compound	symmetry	system	functional	mean surface energy [J/m²]	mean tensile surface stress averaged over directions [N/m]
CoLaSi3 (101) surface	I4mm	La termination above Si and, on the other side, Si termination above Si and Co	r²SCAN	1.48	1.9
In4IrNiBa2 (001) surface	Amm2	Ba termination above 2 In	r²SCAN	0.65	0.8